DFT results

compound; symmetry; theory; remark; result
BiRu₂O₆; P3̄1m; r²SCAN; -; bulk modulus 145 GPa
Ag3ZnAl4; Immm; r²SCAN; -; "partial DOS of Ag 4d states at EF per eV and Ag atom 0.056; partial DOS of Zn 3d states at EF per eV and Zn atom 0.004; partial DOS of Al 3p states at EF per eV and Al atom 0.30"
NaLiPdF5; C2/c; r²SCAN shifted to the HSE06 gap; -; "calculated absorption onset energy minus bandgap 0.05 eV; lowest photon energy with direct absorption coefficient α_dir ≥ 10 μm⁻¹ 3.23 eV; direct contribution to the absorption coefficient at 589 nm 0.00 per μm; ideal PCE at 0.5 μm absorber thickness (direct transitions only) 5.0 %"
La₂AgZn₇; P4̄m2; r²SCAN; -; N(EF) 0.77 per eV per atom
Y₄C₅; Pbam; r²SCAN; -; "imaginary part of the interband dielectric function at 0.5 eV 14; imaginary part of the interband dielectric function at 0.75 eV 12; imaginary part of the interband dielectric function at 1 eV 12; imaginary part of the interband dielectric function at 1.25 eV 10; imaginary part of the interband dielectric function at 1.5 eV 9.1; imaginary part of the interband dielectric function at 2 eV 6.4"
ordered Sr₀.₅Ca₀.₅CuH₃; C2/c; r²SCAN; -; average electron effective mass 0.38 m0
LiPrGe; P6̄2m; r²SCAN; -; "reflectivity for light of wavelength 450 nm 48 %; reflectivity for light of wavelength 550 nm 53 %; reflectivity for light of wavelength 633 nm 52 %; reflectivity for light of wavelength 650 nm 51 %"
Mn₃FeB₄; Pm; r²SCAN; -; bulk modulus 233 GPa
CaAg₅Ga₇; Imm2; r²SCAN; -; "reflectivity for light of wavelength 450 nm 69 %; reflectivity for light of wavelength 550 nm 72 %; reflectivity for light of wavelength 633 nm 73 %; reflectivity for light of wavelength 650 nm 73 %"
Zr₂AgGa₂; C2/m; r²SCAN; -; maximum ρλ over the transport axes 30.4 ×10⁻¹⁶ Ω m²
Ce₂TiTaN₅; Cmc2₁; r²SCAN; -; "magnetic moment at the Ti site 0.05 Bohr magnetons; magnetic moment at the Ta site 0.03 Bohr magnetons"
RbK2OI; P4/mmm; r²SCAN+rVV10; -; "principal EFG component Vzz at the Rb site -17.4 ×10²¹ V/m²; asymmetry parameter η of the Rb EFG tensor 0.00; magnitude of the Rb quadrupole coupling constant 56.3 MHz; highest NQR transition frequency for Rb 28.2 MHz; principal EFG component Vzz at the K site -8.99 ×10²¹ V/m²; asymmetry parameter η of the K EFG tensor 0.02"
Na3RuO4; C2/m; r²SCAN; -; bulk modulus 75 GPa
Li₄MnSnW₂O₁₂; P1; r²SCAN+U; -; enthalpy of formation -2.17 eV per atom
CaCu2As2; I4/mmm; r²SCAN; -; "ωp 3.95 eV; root-mean-square Fermi velocity 5.55 ×10⁵ m/s; ρ0 × λ 18.8 ×10⁻¹⁶ Ω m²; ħω_p,min 3.80 eV; highest plasma frequency ωp in any direction 4.03 eV; best-axis ρλ 18.6 ×10⁻¹⁶ Ω m²"
NbV₄Sn; F4̄3m; r²SCAN; -; "imaginary part of the interband dielectric function at 0.5 eV 124; imaginary part of the interband dielectric function at 0.75 eV 62; imaginary part of the interband dielectric function at 1 eV 40; imaginary part of the interband dielectric function at 1.25 eV 42; imaginary part of the interband dielectric function at 1.5 eV 37; imaginary part of the interband dielectric function at 2 eV 24"
TaNbC; Pnma; r²SCAN; -; "unscreened Drude plasma frequency ħω_p 2.55 eV; lowest principal unscreened plasma frequency 2.36 eV; ħω of the lowest plasmon 21.32 eV; solar absorptivity of the opaque material 45 %; visible transmittance T_vis at a film thickness of 10 nm 21 %; width of the energy range where the principal components of Re ε differ in sign 0.00 eV"
YZr₂Al; Cmcm; r²SCAN; -; "imaginary part of the interband dielectric function at 0.5 eV 81; imaginary part of the interband dielectric function at 0.75 eV 56; imaginary part of the interband dielectric function at 1 eV 46; imaginary part of the interband dielectric function at 1.25 eV 28; imaginary part of the interband dielectric function at 1.5 eV 24; imaginary part of the interband dielectric function at 2 eV 14"
Ba6Ag5Ge; Immm; r²SCAN; -; bulk modulus 26 GPa
Zr₃RhIr₂Zn₃; P6̄2m; r²SCAN; -; maximum ρλ over the transport axes 16.5 ×10⁻¹⁶ Ω m²
weberite-type Nd₃NbO₇; Pnma; r²SCAN; 4f levels left out; "E_hull 0.0 meV per atom; D_calc 6.62 g/cm³"
C₄H₁₂O₁₀Sr; P1̄; r²SCAN + SOC; -; "magnitude of the valence-band spin splitting 0.00 meV; valence-band spin-splitting constant 0.00 eV Å; energy separation of the spin-split conduction bands 0.00 meV; CB spin-splitting coefficient α 0.00 eV Å"
Ba₂AuGa₃Al₄; P4̄m2; r²SCAN; -; "shear modulus μ 29.6 GPa; Young's modulus 76.0 GPa; Poisson coefficient 0.28; D_calc 5.78 g/cm³; bulk modulus (K) 58.6 GPa; AU 0.14"
RbPuTe2; R-3m; HSE; -; calculated bandgap energy 1.38 eV